Calculated properties

formula  symmetry  method  energy by which the lowest altermagnetic ordering is favored over its best non-AM competitor [meV per magnetic atom]
Mn2Co2Al4B  No. 123  r²SCAN  -116.2
LiFe2SbO6  Cmc21  r²SCAN+U  -4.3
Y2CrZrO6  P21/c  r²SCAN  -5.5
TiBO3  C2/c  r²SCAN+U  -8.0
TiRuO4  No. 113  r²SCAN+U  -1.2
Cr(OH)Cl2·H2O  No. 80  r²SCAN+U  -1.1
MnO  No. 136  r²SCAN+U  -3.5
BaCuRuO5  P42/mmc  r²SCAN  -20.5